Computed values

P diffusion along the (21-31) twin boundary in hcp Ru / r2SCAN (remark: this method missed its lab check; may depend on the cell's width) / activation energy for migration of the P–vacancy pair on Ru sites along [-12-1-3]: 1.65 eV / migration barrier of the pair of substitutional P and a vacancy on Ru sites (in the plane, perpendicular to [-12-1-3]): 1.92 eV